Computed values

We ran HSE06 on RbHS (space group P2$_1$/m) (under biaxial strain of -0.75% in the (010) plane) and found that its calculated VBM–CBM gap is 4.26 eV.
We ran PBEsol+D3(BJ) on Ga$_5$AlP$_4$Bi$_2$ (space group Pmm2) and found that its calculated VBM–CBM gap is 0.00 eV.
When Hf4BN (space group Cmmm) is calculated with HSE06, the calculated VBM–CBM gap is 0.00 eV.
When BaSr$_5$S$_2$Se$_4$ (space group C2/m) is calculated with PBEsol, the calculated VBM–CBM gap is 1.99 eV.
When KNaN$_2$Cl (space group C2/m) is calculated with vdW-DF3-opt2, the calculated VBM–CBM gap is 0.00 eV.
When ordered Hf$_{0.5}$Zr$_{0.5}$Pd$_2$ (space group F$\bar{4}$3m) is calculated with HSEsol, the calculated VBM–CBM gap is 0.00 eV.
We ran optB86b-vdW on SrPdO$_3$ (space group C2/m) and found that its calculated VBM–CBM gap is 1.37 eV.
We ran HSE06 on Cs4OI2 (space group I4/mmm) and found that its calculated VBM–CBM gap is 2.01 eV.